Calculated properties

Calculations on Y2Si3O3N4 [P-421m] with HSE06 yield a theoretical Eg (direct) of 4.80 eV.